Calculated properties

At the PBEsol level, Mg5Au (space group P4/mmm) shows a bulk resistivity × MFP, c direction of 10.71 10⁻¹⁶ Ω m².
At the PBEsol level, AuInSn (space group P63mc) shows a bulk resistivity × MFP, c direction of 12.32 10⁻¹⁶ Ω m².